1. rhombohedral Fe15Co12Cu2Ga3 [No. 166]: r2SCAN meta-GGA volume per atom 11.8 Å³/atom
2. MnCoPtSn [P42/mmc]: r2SCAN meta-GGA volume per atom 15.2 Å³/atom
3. monoclinic CaScAl3O7 [No. 4]: HSE06 hybrid DFT volume per atom 12.2 Å³/atom
4. monoclinic Pd(SeO3)2 [No. 14]: r²SCAN+rVV10 volume per atom 13.4 Å³/atom
5. monoclinic Ca2(O2)(OH)2 [No. 12]: r2SCAN meta-GGA volume per atom 11.6 Å³/atom
6. monoclinic CsLa3SnTe3 [No. 11]: r2SCAN meta-GGA volume per atom 39.7 Å³/atom
7. triclinic RbLa3Hf4Sb2Te2O24 [No. 1]: r2SCAN meta-GGA volume per atom 13.6 Å³/atom
8. tetragonal BaMgPt [No. 129]: r2SCAN meta-GGA volume per atom 27.2 Å³/atom
9. hexagonal Al8CO4N4 [No. 186]: r2SCAN meta-GGA volume per atom 10.2 Å³/atom
10. monoclinic Be8Se3S5 [No. 8]: HSE06 hybrid DFT volume per atom 15.3 Å³/atom
11. monoclinic Ni3Sb2S2 [No. 12]: r2SCAN meta-GGA volume per atom 17.4 Å³/atom
12. MgZn4S5 [P3m1]: r2SCAN meta-GGA volume per atom 19.6 Å³/atom